First-principles data

Mo1 Nb1 S4, nanosheet, +4% in-plane biaxial strain
functional: rev-vdW-DF2
density of states N(E) averaged over approximately E_F ± 0.4 eV: 0.512 states/eV per atom

As1 Ca2 Rh3 in R3̄m, neutral interstitial boron atom (Bᵢ), 24-site supercell
functional: HISS+SOC
density of states N(E) averaged over approximately E_F ± 0.4 eV: 0.313 states/eV per atom